First-principles data

Within optB88-vdW//r2SCAN+rVV10, the reaction Mo(PhEt)2 → C16H19Mo* + H* (by C-H scission, on the surface's metal atoms; Mo(PhEt)2 = bis(ethylbenzene)molybdenum) at a full inhibitor layer of bis(dimethylamino)dimethylsilane (bound by SiMe2(NMe2)2 → SiC4H12N* + C2H6N*; 1.1 per nm²), less one molecule per cell, on clean TiN(100) surface (1.78 nm² cell) (remark: not checked against measurements; a structure isn't fully relaxed; from a constrained structure, not a true saddle) is found to have an apparent barrier (transition state vs. separated reactants) of 0.03 eV and a change in transition-state energy due to the inhibitor (inhibited − uninhibited, most favorable site on each) of 0.13 eV.

Within LDA, h-BN-like bulk Al0.75Sc0.25N (layers kept flat) with 4.17% cation-site Be and 4.17% anion-site O substitution (stress-free, one quasi-random Al34Sc12Be2N46O2 cell) (remark: not checked against measurements) is found to have an a-axis length of 3.363 Å and a c lattice parameter of 4.201 Å.

Within transition-state theory on rev-vdW-DF2//r2SCAN+rVV10, the reaction C2H3O2* + H* → AcOH at a full inhibitor layer of acetic acid (bound by AcOH + NH2* → C2H3O2* + NH3; 4.3 per nm²) on a-Si3N4 with an areal density of 4.3 per nm² for NH2 and 4.3 per nm² for NH (1.16 nm² cell) (remark: r2SCAN+rVV10 missed its lab check on layers' densities and losses; a higher saddle may lie on the way; its edge-sharing tetrahedra may be unusually reactive; one patch of a glass that a learned potential made; the saddle may be that of another motion; the slab has a lower form) is found to have a forward Arrhenius activation energy at 250 °C of 2.08 eV, a log10 of the forward rate coefficient in s⁻¹ at 250 °C of -7.5 and a base-10 logarithm of the reverse rate coefficient in s⁻¹ at 250 °C of 10.4.

Within HSE06, Li on Ga's site in wurtzite GaN (P63mc) (charge -1, spin 1/2, about C3v symmetry, nucleus: Ga with 4 N at 1.94 to 1.95 Å, 4.37 Å from the atom with the most spin, mean of 6 alike) is found to have a ⁶⁹Ga nuclear quadrupole coupling eQV_zz/h of 2.17 MHz, an EFG asymmetry parameter η of 0.80, a spin density integrated over the atom's Voronoi cell of 0.001 electrons and a d contribution to the site's PAW-sphere spin magnetisation of 0.001 electrons.

Within LDA, wurtzite-type AlN with gadolinium substituted on 8.33% of the cation sites ((0001) film at -3% biaxial strain, one quasi-random Al44Gd4N48 cell, uniform polarization reversal through the layered hexagonal structure) (remark: not checked against measurements) is found to have a barrier height for polarization switching of 639.0 meV per formula unit and an E_reversed − E_initial (dopants fixed in place) of 0.7 meV per formula unit.

Cu/Cu(111), single adatom at a B-type step with alternating Cu and Ge edge atoms was studied in RPBE (remark: the same calculation in r2SCAN+rVV10 missed its lab check on barriers; the added element's arrangement is assumed), where its migration barrier on the upper terrace, by hopping equals 0.102 eV, its hop barrier for an adatom attached at the step's foot, moving along the step equals 0.343 eV, its step-down diffusion barrier via the hopping mechanism, relative to the upper-edge site equals 0.308 eV, its Ehrlich–Schwoebel barrier for hopping (step-descent saddle energy minus terrace saddle energy) equals 0.399 eV, its step-down diffusion barrier via atomic exchange, relative to the upper-edge site equals 0.087 eV and its Ehrlich–Schwoebel barrier for exchange (step-descent saddle energy minus terrace saddle energy) equals 0.177 eV.

Zn on Si's site next to a vacancy of Si in diamond cubic Si (Fd-3m) (charge -1, spin 1/2, about Cs symmetry, nucleus: Si with 4 Si at 2.35 to 2.36 Å, 3.98 Å from the atom with the most spin, mean of 2 alike) was studied in DD-PBE0 on HSE06 geometries (remark: the isotropic part lacks core polarization), where its isotropic hyperfine interaction with the ²⁹Si nucleus equals -11.1 MHz and its anisotropic HF interaction constant b for ²⁹Si (defined by A∥ = a + 2b) equals -2.82 MHz.

An In atom (neighbours O at 2.07, 2.07, 2.08 and 2.15 Å; nearest metal In at 3.11 Å; 2.02 Å from the defect) at an O vacancy (charge +1; the missing O was bonded to 2 In and 2 Zn; nearest metals Zn at 2.0 Å, In at 2.0 Å, In at 2.1 Å, Zn at 2.2 Å and Zn at 3.1 Å) in amorphous In-Ga-Zn-O (In:Ga:Zn = 5:1:6) was studied in r2SCAN (remark: not checked against measurements; a learned potential made the glass; it may ionize in a larger cell; this method's Ga and In couplings were 30 to 70% too small in two measured radicals; the isotropic part lacks core polarization; this form is never the stable one in HSE06), where its isotropic hyperfine interaction with the indium-115 nucleus equals 315 MHz, its principal ¹¹⁵In hyperfine coupling constant of least magnitude equals 302 MHz, its intermediate-magnitude principal value of the ¹¹⁵In hyperfine tensor equals 303 MHz and its principal value of A(¹¹⁵In) with the largest magnitude equals 340 MHz.

Within PBEsol + non-self-consistent spin-orbit coupling on rescaled r2SCAN geometries, a free-standing 1.15 nm thick (111) film of Ta (Im-3m) (12 atomic layers, 300 K, current along [10-1]) (remark: not checked against measurements; functionals differ widely on its moments) is found to have a ballistic Landauer conductance per unit width at μ − E_F = -0.2 eV of 10.0 G₀/nm, a ballistic Landauer conductance per unit width at μ − E_F = -0.1 eV of 8.46 G₀/nm, a ballistic Landauer conductance per unit width at μ − E_F = +0.1 eV of 6.33 G₀/nm and a ballistic Landauer conductance per unit width at μ − E_F = +0.2 eV of 7.09 G₀/nm.

Within r2SCAN, a H interstitial in 3C-SiC (3C polytype, charge +1, Cs symmetry, local vibrational mode: the highest of 2, mainly a stretch of C-H) is found to have a harmonic wavenumber ν̃ of 2747 1/cm, a harmonic vibrational frequency of the deuterated defect (H → D) of 2022 1/cm and a wavenumber ν̃ in the harmonic approximation (C-13 rather than C-12 at a site 1.11 Å away from the defect's H) of 2738 1/cm.

Substitutional Nb on the Si site in quartz (SiO2) (P3221, #154) (charge 0, spin 1/2, about C2 symmetry, nucleus: O with 2 Si at 1.61 Å, 4.26 Å from the atom with the most spin, mean of 2 alike) was studied in r2SCAN on HSE06 geometries, where its e²qQ/h for ¹⁷O equals -4.81 MHz and its spin density integrated over the atom's Voronoi cell equals 0.001 electrons.

Pt_2 cluster adsorbed on Al(111) (lowest flat-lying form) was studied in r2SCAN+rVV10, where its shortest Pt-Pt distance in the cluster equals 2.85 Å, its shortest adsorbate–Al(surface) distance equals 2.32 Å, its Hirshfeld net spin population N↑ − N↓ of the cluster equals 0.0 μ_B and its adhesion energy from a single-point free-cluster reference at the supported geometry (positive if bound) equals 10.76 eV.

Within LAK on r2SCAN geometries, Ti-doped ZnO (P63mc, 2.08% of Zn sites substituted, 8.8×10²⁰ cm⁻³) (periodic array of neutral dopants, at the undoped r2SCAN lattice, no spin-orbit coupling) (remark: the same calculation in HSE06 missed its lab check) is found to have a conduction-electron optical mass m_opt of 0.538 m_e and a ħω_p of 2.13 eV.

Within HSE06 (relaxed in HSE06), interstitial O in amorphous In-Ga-Zn oxide (In:Ga:Zn = 2:1:3) (at a site where it rests at charge 0 as a peroxide ion, with O bonded to Zn at 1.95 Å, Zn at 2.13 Å, In at 2.24 Å, and O bonded to Zn at 2.02 Å, Ga at 2.16 Å, Zn at 2.47 Å) (remark: a learned potential made the glass; not checked against measurements, and a related check on crystals missed; one site in one model; includes a lasting rearrangement of the glass; a lower form of another sort isn't counted) is found to have a (−1/−2) double acceptor level below the conduction band of 1.22 eV and a (−1/−2) double acceptor level above the valence band of 1.02 eV.

Within HSE06-D3(BJ)//r2SCAN+rVV10, the reaction Hf* + 4 F* + NH3(g) → Hf vacancy + HfF4(NH3)(g) at a top Hf atom (originally bonded to 6 F) on amorphous-phase HfF4 (1.39 nm² cell) (remark: not checked against measurements; one site of one small amorphous model) is found to have an overall reaction energy, normalized per atom removed of 1.66 eV.

An Ag interstitial in monoclinic HfO2 (P21/c, #14) (net spin 1 μB at charge +2 and 0 μB at charge +1) was studied in HISS (remark: one vibration describes it poorly; the host also self-traps holes; such barriers missed their lab check, and real ones can be far lower), where its classical hole trapping barrier from configuration-coordinate potential energy curves, defect charge +1 before capture equals 0.06 eV and its Marcus hole-capture barrier, q = +1 equals 0.02 eV.